Compound, Symmetry, Case, Theory, Lowest Γ-point phonon frequency excluding acoustic modes (imaginary reported as negative) [cm^-1]
Co4Zn, I4/m, at 12 GPa, DFT-r2SCAN, 207.0
NiCu2ScB, "P4/mmm, #123", -, SevenNet-0 (machine-learned potential), -157.1
alpha-lead(II) oxide, -, -, rVV10, 81.26
Zn2HgMgS4, "R3m, #160", -1.2% (0001) biaxial strain, DFT-r2SCAN, 28.66
In5NP2As2, R3m, at 3 GPa, PET-MAD-S 1.6+D3(BJ) (machine-learned potential), 29.49
Sn3Pb2Si3, Amm2, at 2 GPa, DFT-r2SCAN, 17.09
Bi4GaIn3, "P-4m2, #115", -, DFT-PBEsol, 19.18
AuLaMgP2, "P3m1, #156", -, DFT (LDA), 75.04